First-principles data

K2Pb2Si2O9 (space group Cmcm) by r²SCAN → ε∞ (r2SCAN) 3.40
SrCa2MoO6 (space group R3) by r²SCAN → crystal density 4.38 g/cm3, energy relative to the most stable decomposition products 40 meV per atom, crystal binding energy relative to isolated atoms 5.77 eV/atom
tetragonal copper manganese arsenide by r²SCAN → crystal density 7.11 g/cm3, energy relative to the most stable decomposition products 131 meV per atom, crystal binding energy relative to isolated atoms 3.50 eV/atom, Fermi-level density of states 0.47 per eV per atom
Ba2AsP5 (space group Cm) by HSE06 → calculated direct gap Eg^dir 0.36 eV
thallium calcium bromide (TlCaBr3) (space group Pnma) by r²SCAN+rVV10 → crystal density 5.12 g/cm3, energy relative to the most stable decomposition products 5 meV per atom, crystal binding energy relative to isolated atoms 3.58 eV/atom
metaboric acid (HBO2) (space group Cc) by PBE0 → calculated direct gap Eg^dir 9.85 eV, crystal density 2.60 g/cm3, energy relative to the most stable decomposition products 78 meV per atom; vs experiment: HBO2 (metaborite, P-43n): density = 2.47 g/cm³ (measured specific gravity)
Ta2TcN2 (space group I4/mmm) by r²SCAN → formation energy per atom -1.09 eV/atom
NaScS2 (space group R-3m) by r²SCAN → formation energy per atom -2.02 eV/atom
MnS3 (space group C2/m) by PBE → formation energy per atom -0.26 eV/atom
LaFeTeO6 (space group P-31c) by r²SCAN+U → average volume per atom 13.6 A^3/atom
YScIr4B4 (space group F222) by r²SCAN → average volume per atom 14.2 A^3/atom
K3PdP2I (space group P21/m) by r²SCAN → ε∞ (r2SCAN) 5.20
cubic perovskite CsHgF3 (space group Pm-3m) by r²SCAN → crystal density 6.72 g/cm3, energy relative to the most stable decomposition products -15 meV per atom, crystal binding energy relative to isolated atoms 2.96 eV/atom
AgMnTeI (space group Cc) by r²SCAN → formation energy per atom -0.42 eV/atom
protactinium nitride (PaN) (space group P63/mmc) by r²SCAN → formation energy per atom -1.63 eV/atom
B8 manganese(II) oxide by r²SCAN → crystal density 5.47 g/cm3, energy relative to the most stable decomposition products 120 meV per atom, crystal binding energy relative to isolated atoms 4.82 eV/atom; vs experiment: MnO (Fm-3m): density = 5.37 g/cm³ (296 K); MnO (NaCl type, Fm-3m): cohesive energy = 218.6 kcal/mol
magnesium selenate (MgSeO4) (space group Cmcm) by DD-r²SCANH with spin-orbit coupling → offset of the lowest direct gap above the band gap computed with DD-r²SCANH 0.08 eV
AgHg2GaF6 (space group P-1) by r²SCAN → formation energy per atom -1.94 eV/atom
MoSi2O5(AsO4) (space group Ccce) by r²SCAN+U → average volume per atom 13.0 A^3/atom
TaOs (space group P4/mmm) by r²SCAN → shear modulus 106 GPa, modulus of elasticity 285 GPa
W2Ni3Os3 (space group P-6m2) by PBE → average volume per atom 13.5 A^3/atom
La2C3 (space group I-43d) by PBE → crystal density 6.07 g/cm3, energy relative to the most stable decomposition products -1 meV per atom, crystal binding energy relative to isolated atoms 6.58 eV/atom, Fermi-level density of states 0.54 per eV per atom; vs experiment: density = 6.079 g/cm³ (X-ray density)
Ag3Cu3Mn2O10 (space group P-1) by r²SCAN+U → energy relative to the most stable decomposition products 30 meV per atom, Fermi-level density of states 0.01 per eV per atom
Ru2CuAu (space group Pmm2) by r²SCAN → average volume per atom 14.1 A^3/atom